First-principles data

crystal	symmetry	case	functional	remark	result
dimolybdenum carbide	No. 60	W dissolved, Δμ$_i$ ≤ 0 and vacancy E$_f$ ≥ 0 as the only bounds on the rich limits, no limits from other compounds	PBEsol on r²SCAN geometries	not checked against measurements; this route is in doubt	equilibrium activation energy of diffusion as an interstitial, from its most stable site (Mo-rich) 7.01 eV; equilibrium activation energy of diffusion as an interstitial, from its most stable site (C-rich) 7.31 eV
cyclo[C(CHCH$_3$)CHCHCHCHCH]* + * → cyclo[C(CHCH$_2$)CHCHCHCHCH]* + H* over Mo(111)	-	-	optB88-vdW//rev-vdW-DF2	the same calculation in rev-vdW-DF2 missed its lab check	activation barrier from the adsorbed reactant 0.47 eV
monoclinic HfO2	P21/c	Si on O's site, on the 4e site with 3 Hf + 1 O neighbours at a mean 2.19 Å	DFT (r2SCAN)	-	Bader charge of the Si atom (defect charge +6) 3.29 e; Bader charge of the Si atom (defect charge +4) 1.93 e; Bader charge of the Si atom (defect charge +2) 0.74 e; Bader charge of the Si atom (defect charge 0) -0.32 e; Bader charge of the Si atom (defect charge -2) -1.41 e; Bader charge of the Si atom (defect charge -3) -1.48 e
outward hopping of atomic O at the Pd(100) facet	-	1.6 O/nm², subsurface (≤ 2.15 Å deep) → surface, most stable site of each	BEEF-vdW + harmonic transition-state theory on rescaled rev-vdW-DF2 geometries and vibrations	-	log10 of the rate constant in s⁻¹ (200 °C) 12.2; log10 of the rate constant in s⁻¹ (300 °C) 12.4; log10 of the rate constant in s⁻¹ (400 °C) 12.5
amorphous Al2O3 with 7.2 OH per nm²	-	Cl atom (bonded to Hf; accepting 3 H bonds from O) of intact adsorbed HfCp2Cl2, coverage 0.90 per nm²	r²SCAN+rVV10	one small patch, and a learned potential made the glass; the surface is metastable, as it has a lower form	bond length Cl-Hf 2.68 Å; shortest hydrogen-bond length from H to its acceptor (accepted from O) 2.12 Å; height above the adsorbate-free surface's top heavy atom -0.4 Å
B–O hydrolysis by H2O(l) in borosilicate glass modeled as the B(OH)$_2$–OSi(OH)$_3$ cluster	-	associative pathway in pure water, 3 extra explicit H2O	ωB97M-V/SMD//B3LYP-D4	this method missed its lab check	Gibbs energy barrier at 25 °C (largest rise from the reactants or any minimum reached first) 55.4 kJ/mol; log10 of the Eyring rate per bond in s⁻¹ (25 °C, in pure water) 3.1
rutile TiO2 with 1 Mg for Ti and 1 O vacancy in 8 formula units	-	lowest arrangement found, (110) film clamped to the lattice of RuO2, space group P1, the ideal rutile cell's axes a ≤ b	r²SCAN+rVV10	not checked against measurements; for one orientation of the dopants; the cell is polar, so this may be a frozen ferroelectric's response; undoped rutile TiO2 comes out much too soft; includes local shifts around the defects	ionic polarization from formal charges 21.4 μC/cm²
added oxygen atom in amorphous Ti$_{35}$Al$_{15}$N$_{50}$	-	averaged over supercells, no ZPE correction	RPBE on rescaled r²SCAN geometries	not checked against measurements; a most stable site has a host atom moved to another place, and a lower one may have been missed; a learned potential made the glass	solution energy at the most stable site (per atom, from triplet O2 gas) -4.39 eV
amorphous In-Ga-Zn oxide (In:Ga:Zn = 1:3:2)	-	Ga atom (neighbours O at 1.84, 1.84 and 1.84 Å; H at 1.64 Å; nearest metal Zn at 2.97 Å; 1.64 Å from the defect) at an O vacancy holding two H (charge 0; as two H on metals; the missing O was bonded to 2 In, 1 Ga and 1 Zn; nearest metals In at 1.6 Å, Ga at 1.8 Å, Zn at 2.7 Å, In at 3.3 Å and Ga at 3.8 Å)	DFT (r2SCAN)	not checked against measurements; a learned potential made the glass; the structure isn't a minimum in HSE06; includes a lasting rearrangement of the glass; with the core hole its sign may differ	initial-state Ga 1s binding-energy shift (relative to its element's mean in the defect-free film) 0.10 eV; initial-state Ga 1s binding-energy shift (relative to the same atom without the defect) 0.51 eV
W on In's site with added H near the interface of amorphous Al2O3 on amorphous In3GaZn2O8	-	0.3 Å into the amorphous In3GaZn2O8 from interface 1	TASK	one site in one model; a metastable level in HSE06; the glass itself may hold the carrier; the same calculation in HSE06 missed its lab check	transition level above valence band of amorphous In3GaZn2O8 (+4/+3) 1.89 eV; transition level above valence band of amorphous In3GaZn2O8 (+3/+2) 0.87 eV
Ir cluster with 2 atoms on Pt(111)	-	most stable three-dimensional or standing geometry	r²SCAN+rVV10	-	shortest Ir-Ir distance within the cluster 2.23 Å; shortest distance to a surface Pt atom 2.45 Å; net Bader charge on the cluster 0.17 e; net Hirshfeld spin moment on the cluster 2.1 μB; adhesion energy against the free cluster frozen in this shape (positive if bound) 4.83 eV
2H-molybdenum diselenide	-	tantalum interstitial	r²SCAN+rVV10	the spin is unsure; a lower state may be missing	unpaired electrons (charge +3) 2; unpaired electrons (charge +2) 3; unpaired electrons (charge -1) 0.0; local moment on the Ta atom (charge +3, in its PAW sphere) 1.15 μB; local moment on the Ta atom (charge +2, in its PAW sphere) 1.60 μB